Hf3ZrSe6S2, ultrathin sheet by DFT (PBEsol) → IP 5.7 eV